Calculated properties

Formula	Case	Theory	Remark	Cl 2p3/2 core ionization energy (relative to the vacuum level of the surface with no adsorbate, calibrated using one experimental peak) [eV]
pristine (-111) facet of m-ZrO2	Cl atom (in Cl2Hf; bonded to Hf) of the adsorbed product of the step HfCl3* → HfCl2* + Cl* (earlier: HfCl4 dissociates at its bond to Cl), surface coverage 0.75 nm⁻²	PBEsol ΔSCF on r²SCAN+rVV10 geometries	its lab check passed, but had no case like this; the product may have lower forms	204.03